DFT results

- VTe₃ [P2₁/m]: HSE06+D3(BJ) net magnetization 0.21 μ_B/atom
- CsKNiCl₅ [Imm2]: DFT (LDA) net magnetization 0.12 μ_B/atom
- CoAl(11-20) slab [P3m1], 6.7 Å thick: HSE03 net magnetization 0.88 μ_B/atom
- IrCo5 [P-62m], (10-10) surface, 3.8 Å film: hybrid DFT (HSE06) net magnetization 1.94 μ_B/atom